Calculated properties

* intermetallic Ag2PdSn (space group Pm), (001) biaxial strain, ε∥ = +2%, ε⊥ = 0: DFT-PBE calculated electronic band gap 0.00 eV
* ZrGeSi2O8 (space group P1): MACE-MPA-0+D3(BJ) (machine-learned potential) compression modulus 12 GPa
* Ag4CuInSn2 (space group Pm), -3% biaxial strain in the (010) plane: PET-OMat-S (machine-learned potential) strain energy Es 6.783 meV/atom, mean biaxial stress (tension positive) -1.837 GPa
* MgY2VO6 (magnesium yttrium vanadium oxide) (space group P2_1/c): DFT-r2SCAN magnetization M 0.10 μB/atom